Formula & Symmetry & System & Method & Result \\
\hline
NiAu2Sb6 & #162 & neutral native antimony interstitial (Sb_i), 27 atoms per supercell & r2SCAN meta-GGA & density of states within about 0.4 eV of the Fermi level 0.482 states/eV per atom \\
Ta4NbMo3 & #47 & neutral tantalum vacancy (V_Ta) (next to 6 Mo, 2 Nb and 6 Ta), 32-atom cell, chemical potentials of the pure elements & DFT (PBEsol) & formation energy 4.2 eV \\
TaNb3W2C3 & #156 & neutral antisite tantalum on the tungsten sublattice (Ta_W) (site 1 of 2), 36 atoms per supercell & r2SCAN meta-GGA & density of states within about 0.4 eV of the Fermi level 0.365 states/eV per atom \\
ZrTi4NbN6 & #10 & neutral titanium vacancy (V_Ti) (site 1 of 2), 24-atom cell, chemical potentials of the pure elements & PET-OMat-S (machine-learned potential) & formation energy 2.7 eV \\